Computed values

1. indium gallium aluminum nitride (InGa3Al2N6) (Cm, No. 8), +2% strain along the [010] axis, no transverse cell relaxation: DFT (PBE) orientationally averaged effective hole mass (harmonic average) 0.462 m0, energy relative to the unstrained structure 4.456 meV atom⁻¹, axial stress under uniaxial loading (tensile positive) 5.856 GPa
2. tetragonal ZrO2: AM05 (remark: doubtful) orientationally averaged effective hole mass (harmonic average) 1.536 m0